Calculated properties

With PBEsol, we obtain for Ti3V2Si3 (P63/mcm) a cell length a of 7.273 Å, a length of lattice vector c of 4.891 Å, a ρ of 4.888 g/cm³, a mean nearest-neighbour (NN) spacing of 2.515 Å, a smallest first-neighbour distance of vanadium of 2.445 Å and a d<sub>max</sub> from V to its first coordination shell of 2.537 Å.
With PBE, we obtain for hexagonal Mg<sub>4</sub>PCl<sub>5</sub> (P-62m, no. 189) a cell length a of 7.498 Å, a length of lattice vector c of 5.153 Å, a ρ of 2.022 g/cm³ and a mean nearest-neighbour (NN) spacing of 2.507 Å.
Calculations on rhombohedral InGaScAlO<sub>6</sub> (R3, no. 146) (-0.5% uniaxial strain parallel to [0001]) with PBEsol yield a cell length a of 5.175 Å, a length of lattice vector c of 13.68 Å, a ρ of 5.534 g/cm³, a mean nearest-neighbour (NN) spacing of 1.964 Å, a smallest first-neighbour distance of gallium of 1.964 Å and a d<sub>max</sub> from Ga to its first coordination shell of 2.110 Å.
With PBE, we obtain for CuPt-ordered InP<sub>0.5</sub>As<sub>0.5</sub> (+1.5% equibiaxial strain in (0001)) a cell length a of 4.348 Å, a length of lattice vector c of 20.82 Å, a ρ of 4.903 g/cm³, a mean nearest-neighbour (NN) spacing of 2.616 Å, a smallest first-neighbour distance of phosphorus of 2.582 Å and a d<sub>max</sub> from P to its first coordination shell of 2.632 Å.
With r²SCAN, we obtain for hexagonal Ag<sub>2</sub>CuAl (P-6m2, no. 187) (4 GPa) a cell length a of 2.817 Å, a length of lattice vector c of 17.33 Å, a ρ of 8.543 g/cm³ and a mean nearest-neighbour (NN) spacing of 2.641 Å.
With PBE+D3(BJ), we obtain for TaMoS2Te2 (P3m1) (at 1 GPa) a cell length a of 3.377 Å, a length of lattice vector c of 12.59 Å, a ρ of 7.961 g/cm³, a mean nearest-neighbour (NN) spacing of 2.540 Å, a smallest first-neighbour distance of tellurium of 2.716 Å and a d<sub>max</sub> from Te to its first coordination shell of 2.773 Å.
Calculations on Pb2ZrSnO6 (Pmm2) (-0.75% uniaxial strain along [100]) with r²SCAN yield a cell length a of 4.106 Å, a b of 5.834 Å, a length of lattice vector c of 5.924 Å, a ρ of 8.429 g/cm³, a mean nearest-neighbour (NN) spacing of 2.108 Å and a smallest first-neighbour distance of zirconium of 2.035 Å.
With PBE, we obtain for bcc Fe (Im-3m) a cell length a of 2.839 Å, a ρ of 8.103 g/cm³ and a mean nearest-neighbour (NN) spacing of 2.459 Å. In the lab, Fe (Im-3m) shows a = 2.87 Å (approximate) and a density of 7.86 g/cm³ (bc cubic, 293 K).
With PBEsol, we obtain for hexagonal EuCoPdAl<sub>9</sub> (P-6m2, no. 187) a cell length a of 7.956 Å, a length of lattice vector c of 3.877 Å, a ρ of 4.376 g/cm³ and a mean nearest-neighbour (NN) spacing of 2.522 Å.
With PBE, we obtain for tetragonal TaMoCo<sub>6</sub> (P4/mmm, no. 123) (+1.5% equibiaxial strain in (001)) a cell length a of 3.663 Å, a length of lattice vector c of 7.122 Å, a ρ of 10.95 g/cm³, a mean nearest-neighbour (NN) spacing of 2.538 Å, a smallest first-neighbour distance of tantalum of 2.589 Å and a d<sub>max</sub> from Ta to its first coordination shell of 2.590 Å.
Calculations on rhombohedral InLiH<sub>2</sub>F<sub>2</sub> (R3m, no. 160) (2 GPa) with PBEsol yield a cell length a of 3.847 Å, a length of lattice vector c of 14.82 Å, a ρ of 4.244 g/cm³, a mean nearest-neighbour (NN) spacing of 1.897 Å, a smallest first-neighbour distance of indium of 1.736 Å and a d<sub>max</sub> from In to its first coordination shell of 1.736 Å.
Calculations on monoclinic ordered Ga<sub>2.5</sub>Al<sub>0.5</sub>NP<sub>2</sub> (Cm, no. 8) with PBEsol yield a cell length a of 13.55 Å, a b of 3.620 Å, a length of lattice vector c of 8.568 Å, a ρ of 4.331 g/cm³, a mean nearest-neighbour (NN) spacing of 2.130 Å and a conventional-cell β of 105.8 degrees.
With PBE, we obtain for CaCo2B2 (Fddd) a cell length a of 5.590 Å, a b of 8.698 Å and a length of lattice vector c of 10.00 Å.
Calculations on rhombohedral Ta<sub>2</sub>NbW<sub>2</sub>C<sub>5</sub> (R-3m, no. 166) (5 GPa) with PBEsol yield a cell length a of 3.098 Å, a length of lattice vector c of 37.99 Å, a ρ of 13.93 g/cm³, a mean nearest-neighbour (NN) spacing of 2.179 Å, a smallest first-neighbour distance of niobium of 2.216 Å and a d<sub>max</sub> from Nb to its first coordination shell of 2.216 Å.